Computed values

one-shot HSE06 on r2SCAN+rVV10 orbitals and geometries predicts that a free-standing rock-salt (Fm-3m) GaN(110) slab with 10 cation layers (5 adsorbed H2O per face in a 2×2 cell (50 Å²)) (remark: this method missed its lab check; sensitive to the arrangement of H; the k-mesh can miss a band edge) has an ionisation energy I from bulk Ev (mean of top and bottom faces) of 3.97 eV.

HSE06 ΔSCF on r2SCAN geometries gives P_{Si}–P_{Si} in sinoite (Si2N2O) (charge -2, atom: P with 1 O at 1.70 Å and 1 N at 1.83 Å, part of the defect) (remark: such values missed their lab check, which had only other elements) a P 2p core-level binding energy shift relative to substitutional P on the Si site in charge state +1 of -7.56 eV.

DFT (r2SCAN) predicts that an O atom (bonded to 1 In and 2 Ga; 3.06 Å from the defect) at interstitial H (charge +1; as a hydroxyl; nearest metals Ga at 2.4 Å, Ga at 2.5 Å, In at 2.6 Å, Ga at 2.9 Å and In at 3.3 Å) in amorphous indium-gallium oxide (1:2 In:Ga) (remark: not checked against measurements; a learned potential made the glass; includes a lasting rearrangement of the glass; without the cell's charged background, about 0.2 eV higher per unit of positive charge; with the core hole its sign may differ) has an initial-state O 1s core-level shift (CLS) from the mean O binding energy in the defect-free film of -0.07 eV and an initial-state O 1s core-level binding energy shift relative to the same atom in the defect-free structure of -0.23 eV.

BEEF-vdW on rescaled rev-vdW-DF2 geometries gives subsurface O interstitial in Ru(0001) (weakest-bound O at 15.7 atoms/nm² (9/cell), most stable site at 2.15–4.3 Å depth, others still adsorbed) (remark: the same calculation in rev-vdW-DF2 missed its lab check on pure metals) a ΔE vs. O(ads) of 2.72 eV.

transition-state theory with Eckart tunneling on r2SCAN-D4//ωB97X-D3(BJ) gives the gas-phase reaction TaHI4 + H2 → TaH2I3 + HI (remark: the same calculation in ωB97M-V missed its lab check on rates) a log10 of the high-pressure-limit rate constant (cm³ molecule⁻¹ s⁻¹) at 100 °C of -30.1, a log10 of the high-pressure-limit rate constant (cm³ molecule⁻¹ s⁻¹) at 200 °C of -26.1, a log10 of the high-pressure-limit rate constant (cm³ molecule⁻¹ s⁻¹) at 300 °C of -23.5 and a log10 of the high-pressure-limit rate constant (cm³ molecule⁻¹ s⁻¹) at 400 °C of -21.7.

PBEsol ΔSCF on r2SCAN+rVV10 geometries predicts that an O atom (in C2H3O2; bonded to C; accepting an H bond from O) of the adsorbed product of the step OH* + AcOH → OAc* + H2O on hydroxylated rutile SnO2(110) with 4.7 terminal and 4.7 bridging OH per nm² (θ = 0.78 nm⁻²) (remark: its lab check passed, but had no case like this; the product may have lower forms) has an EB(O 1s) (adsorbate-free surface E_vac = 0, calibrated to one experimental line) of 537.02 eV and an O 1s chemical shift referenced to the substrate's own O 1s line of 1.08 eV.

transition-state theory with Eckart tunneling on ωB97M-V//ωB97X-D3(BJ) gives the gas-phase reaction SiH2Cl2 + CH3SH → SiH2ClSCH3 + HCl (remark: this method missed its lab check on rates; part of the path wasn't followed, so the barrier may be higher) a log₁₀ reaction probability per collision (100 °C, high-pressure limit) of -18.9, a log₁₀ reaction probability per collision (200 °C, high-pressure limit) of -16.0, a log₁₀ reaction probability per collision (300 °C, high-pressure limit) of -14.0 and a log₁₀ reaction probability per collision (400 °C, high-pressure limit) of -12.6.

HSE06 on r2SCAN geometries gives an In atom (neighbours O at 2.02, 2.07, 2.10, 2.29 and 2.37 Å; nearest metal Zn at 2.78 Å; 2.72 Å from the defect) at an O vacancy with one H 3.6 Å away (charge 0; as H on metal; the missing O was bonded to 3 In; the metals nearest to the vacant site are In at 2.0 Å, In at 2.0 Å, In at 2.7 Å, In at 3.4 Å and In at 3.5 Å) in amorphous indium-zinc oxide (2:1 In:Zn) (remark: a learned potential made the glass; it may ionize in a larger cell; this form is never the stable one in HSE06) a spin-up minus spin-down s-electron count in the atomic PAW sphere of -0.001 electrons, a spin-up minus spin-down p occupancy of the atom's PAW sphere of 0.002 electrons and an on-site d spin population (PAW sphere) of 0.004 electrons.

rev-vdW-DF2 gives the step from cyclo[CH(O)CHCHCHCHCH]* and O* (initial state) to cyclo[CCHCHCH(O)CHCH]* and OH* (final state) on the Ir(100) facet (remark: this method missed its lab check; the barrier may be too low, as DFT didn't follow the whole path; a lower minimum lies just before the saddle) a barrier height from the separately adsorbed reactants of 1.27 eV.

DFT (r2SCAN) predicts that an O atom (bonded to 3 In and 1 Ga; 3.14 Å from the defect) at an O vacancy holding one H (charge +1; as H on metal; the missing O was bonded to 2 In and 2 Ga; nearest metals In at 1.9 Å, Ga at 2.0 Å, In at 2.1 Å, Ga at 2.9 Å and Ga at 3.6 Å) in amorphous In-Ga oxide (In:Ga = 2:1) (remark: not checked against measurements; a learned potential made the glass; includes a lasting rearrangement of the glass; without the cell's charged background, about 0.2 eV higher per unit of positive charge; with the core hole its sign may differ) has an initial-state O 1s core-level shift (CLS) from the mean O binding energy in the defect-free film of 0.10 eV and an initial-state O 1s core-level binding energy shift relative to the same atom in the defect-free structure of -0.08 eV.

HISS gives an N dangling bond (backed by three Si) near the interface of Si3N4 on Si(111) (5.2 Å into the amorphous Si3N4 from interface 1, total charge 0, reaction: N-H + H′2 → N-H′ + HH′) (remark: one path at one site in one model; not checked against measurements) a reaction energy ΔEr (EFS − EIS) of 0.00 eV.

B3LYP-D4/C-PCM predicts that the second transition state in the aqueous cleavage of the Si-B bond of SiF3-BH3⁻ (a cluster model of boron-doped silicon) by HF (3 further explicit waters, etchant at 1 mol/L, associative path; at this point: H transfer) has a Si(central)–B(leaving) bond length of 1.998 Å and an absolute value of the imaginary frequency of 546 cm^-1.